r2SCAN+rVV10 predicts that perovskite (BaTiO3)_8 containing 2 Ba-site Sr and 2 Ti-site Hf (one special quasirandom structure, stress-free) (remark: not checked against measurements) has an energy relative to 0.75 perovskite BaTiO3 + 0.25 perovskite SrHfO3 of 1.3 meV per formula unit.